Simulation summary

[r²SCAN] (191) orthorhombic Cu5Ge2 surface (space group Cmcm, No. 63): surface energy σ = 1.16 J/m2
[r²SCAN] trigonal Ba8Bi15SbO48 (space group P312, No. 149): volume = 17.4 Å^3/atom
[r²SCAN] cubic Sc3MgPt2 (space group Fd-3m, No. 227): elastic shear modulus = 36 GPa, E = 97 GPa
[HSEsol] monoclinic Y3Cu4W8O28(AsO4) (space group C2, No. 5): calculated electronic band gap Eg with SOC included = 2.21 eV, ρ = 7.45 g/cc, signed distance to the hull of all other phases (positive above) = 61 meV/atom
[r2SCAN+rVV10] orthorhombic Li4VS4 (space group Pnma, No. 62) (remark: the magnetic order is undecided): highest magnetic moment on any atom = 0.89 μB, μ0M = 0.07 T, magnitude of the spin polarisation of the Fermi-level density of states = 100 %, energy of the lowest non-ferromagnetic order relative to the ferromagnetic state = 0.0 meV per magnetic atom
[r2SCAN+rVV10, against HSE06's band edges] Cd5TeSe4 (space group P3m1), interstitial B: defect acceptor level above the valence band edge = 0.82 eV
[the study of doping limits (r2SCAN, against HSE06's band edges)] CuZn2GaS4 (space group I-42m): n-type Fermi-level pinning position below the conduction band edge = 0.83 eV, p-type pinning energy relative to the VBM = 0.37 eV, lower of the two doping limits, each measured into the gap from its band edge = 0.37 eV
[r²SCAN] rhombohedral Pd3Ag2 (space group R-3m, No. 166): elastic shear modulus = 49 GPa, E = 131 GPa
[the study of a defect in HSE06 (with r2SCAN's lattice and size correction)] triclinic Hf7ZrO16 (space group P-1, No. 2), Nb on the Zr site (Nb_{Zr}): HSE06 donor ionization energy = 2.09 eV, acceptor transition level of the defect above the valence band maximum (HSE06) = 4.30 eV, depth of the deepest CTL from the closest band edge (HSE06 hybrid functional) = 2.09 eV
[r2SCANh] triclinic Sc4Nb4(TeO4)(PO4)8(SO4)3 (space group P1, No. 1): calculated direct gap Eg^dir = 3.67 eV, calculated electronic band gap Eg with SOC included = 3.67 eV, ρ = 3.01 g/cc, signed distance to the hull of all other phases (positive above) = 49 meV/atom
[the Bethe-Salpeter equation (on r2SCAN's bands)] trigonal KNaTeO3 (space group P-3, No. 147), gap: HSE06: Bethe-Salpeter binding energy Eb of the first singlet exciton = 1.628 eV, energy separation from S1 to the first bright excitonic state = 0.000 meV, energy of the first non-dark singlet exciton relative to the lowest singlet = 0.000 meV, total oscillator strength of the first bright excitonic transition = 1.16 per nm³, lowest bright exciton oscillator strength for optimally polarised light = 1.7 per nm³, exciton singlet–triplet splitting = 846.8 meV
[r2SCAN+rVV10] Cd3MnTe4 (space group Pmm2): ρ = 5.57 g/cc, signed distance to the hull of all other phases (positive above) = 9 meV/atom, cohesive energy (E_coh) = 2.70 eV per atom